Simulation summary

polar orthorhombic (Pca21) Hf0.5Zr0.5O2 with Ge on 9.38% of the cation sites (stress-free, one quasi-random Zr15Hf14Ge3O64 cell, single domain, axis 1 the long one and 3 along the polarization as counted from fluorite) was studied in r2SCAN (remark: not checked against measurements), where its C11 equals 243 GPa, its C22 equals 381 GPa, its C33 equals 379 GPa, its C23 equals 134 GPa, its C13 equals 67 GPa and its C12 equals 104 GPa.

Within PBE0-D3(BJ)//ωB97X-D3(BJ), the Br-loss channel forming NbO2⁻ in DEA to gaseous NbO2Br (remark: not checked against measurements) is found to have a 0 K thermochemical limit for the reaction of 2.39 eV.

HfCl4 adsorbed on a full inhibitor layer of bis(dimethylamino)dimethylsilane (bound by SiMe2(NMe2)2 + H* → SiC4H12N* + C2H7N; 2.3 per nm²) on hydroxylated m-ZrO2(-111) surface (4.5 bridging OH/nm²) (1.33 nm² surface unit cell, gas-phase pressure of 10 Pa) was studied in transition-state theory on optB88-vdW//r2SCAN+rVV10 (remark: not checked against measurements; the reference layer relaxed to a lower form; with estimated vibrations), where its log10 θeq of the intact molecule at 250 °C, neglecting reactions equals -9.0.

A defect pair of substitutional tin on the gallium site and hydrogen in an interstitial position in IGZO (space group P2/m) (cation-ordered structure, total magnetic moment 1 μB for q = +1 and 0 μB for q = 0, metastable configuration at q = 0) was studied in HSE06 (remark: one charge is never the lowest (negative U); the pair isn't bound at some charges), where its charge-state transition level (+1/0) referenced to the VBM equals 2.61 eV and its charge-state transition level (+1/0) under the CBM equals 0.41 eV.

the gas-phase reaction SiCl3(NHMe) → SiHCl3 + HN=CH2 was studied in transition-state theory on ωB97M-V//PBE0-D3(BJ) (remark: not checked against measurements), where its log10 of the HPL rate constant k∞ in s⁻¹ at 200 °C equals -24.7, its log10 of the HPL rate constant k∞ in s⁻¹ at 300 °C equals -18.2 and its log10 of the HPL rate constant k∞ in s⁻¹ at 400 °C equals -13.6.

the gas-phase abstraction Ru(dmpd)2 + OH → Ru(CH3C(CH2)CHC(CH2)CH2)(dmpd) + H2O (dmpd: 2,4-dimethylpentadienyl) was studied in transition-state theory with Eckart tunneling on ωB97M-V//ωB97X-D3(BJ) (remark: not checked against measurements; overstated, as the saddle lies below the reactants), where its log10 of the per-collision reaction probability at 100 °C in the high-pressure limit equals -0.9, its log10 of the per-collision reaction probability at 200 °C in the high-pressure limit equals -1.5, its log10 of the per-collision reaction probability at 300 °C in the high-pressure limit equals -1.9 and its log10 of the per-collision reaction probability at 400 °C in the high-pressure limit equals -2.1.

Na adatom on freestanding 1H-MoS2 (monolayer, ε = 2% biaxial tension) with one S vacancy on each side, nearest to each other was studied in rev-vdW-DF2 on r2SCAN+rVV10 geometries (remark: the same calculation in r2SCAN+rVV10 missed its lab check), where its binding energy at the most stable site, relative to the free atom (positive = bound) equals 2.24 eV, its transition-state energy for penetration relative to the free atom equals 2.78 eV, its energy of the most strongly bound site measured from the adatom state on the pristine sheet equals -0.75 eV and its ΔETS for passing through the sheet (ref. adatom on pristine sheet) equals 4.28 eV.

the aqueous cleavage of the Si-Si bond of Si(OH)-Si under the dimer of a nine-atom cage cut from Si(100) and capped with H (a cluster model of silicon) by water (3 additional explicit water molecules, pure water, direct pathway without an adduct) was studied in ωB97M-V/SMD//B3LYP-D4 (remark: this method missed its lab check; the change with temperature is unreliable), where its maximum Gibbs energy rise from the reactants or any minimum to a later transition state at 80 °C equals 100.4 kJ/mol, its decadic logarithm of the Eyring–Polanyi rate per bond in s⁻¹ at 80 °C in neat water equals -2.0, its maximum Gibbs energy rise from the reactants or any minimum to a later transition state at 160 °C equals 114.7 kJ/mol and its decadic logarithm of the Eyring–Polanyi rate per bond in s⁻¹ at 160 °C in neat water equals -0.9.

Within PBEsol + Boltzmann transport with electron-phonon scattering, half-Heusler SnInLi (remark: the same calculation in r2SCAN missed its lab check) is found to have a ρph(295 K) of 21.2 micro-ohm cm and a phonon-limited electron mean free path at 295 K, calculated as ρλ divided by the phonon-limited resistivity of 41.8 nm.

Within RPBE//rev-vdW-DF2, the decomposition of chemisorbed or physisorbed AlH(CH3)2F to surface-bound AlH(CH3)2 and F on Al/Rh-terminated RhAl(110) (remark: a pose with a barely broken bond is lower) is found to have an ETS − EIS, with the adsorbed reactant as initial state of 0.76 eV.

Substitutional osmium on the aluminum site in wurtzite aluminum nitride (space group P6_3mc) (lowest-energy structure taken separately for each charge) was studied in HSE06 (remark: not checked against measurements), where its ΔE_form at ε_vol = -1.5% (hydrostatic), q = -1, EF at VBM equals 120 meV, its ΔE_form at ε_vol = +1.5% (hydrostatic), q = -1, EF at VBM equals -119 meV, its formation enthalpy change of the defect in charge state -1 with -2% equibiaxial strain in the (001) plane, Fermi energy at the valence-band edge equals 673 meV, its formation enthalpy change of the defect in charge state -1 with +2% equibiaxial strain in the (001) plane, Fermi energy at the valence-band edge equals -694 meV, its change in defect formation energy at -1% strain under uniaxial stress along [100] for charge state -1, most favorable orientation, Fermi level at the VBM equals 122 meV and its change in defect formation energy at +1% strain under uniaxial stress along [100] for charge state -1, most favorable orientation, Fermi level at the VBM equals -131 meV.

β-Ga2O3 (C2/m) with Ce on 2.5% of the Ga sites (9.5×10²⁰ cm⁻³) (periodic array of neutral dopants, site beside 6 O, at the undoped r2SCAN lattice, no spin-orbit coupling) was studied in r2SCAN (remark: not checked against measurements; dopant states pin the Fermi level, so the carrier count is an estimate), where its EF − EC (rigid-band approximation, undoped host at the same electron concentration) equals 0.532 eV and its N(EF) of the undoped host with rigid bands filled to the same electron concentration equals 9.2e+20 per eV per cm³.